[r2SCAN+U] TlAg2UCl8 [P-1]: mean atomic volume = 31 Å³ per atom
[HSE06] Th2PaN3 [C2/m]: calculated band gap = 0.0 eV
[r2SCAN + spin-orbit coupling] Ac3ScP2N6 [P-3m1]: valence-band spin-splitting energy = 0.00 meV, spin-splitting coefficient αVB = 0.00 eV Å, spin-splitting energy ΔE (CB) = 0.00 meV, conduction-band spin-splitting coefficient α = 0.00 eV Å
[r2SCAN] Sr3RhSn2 [Pnma]: mean atomic volume = 33 Å³ per atom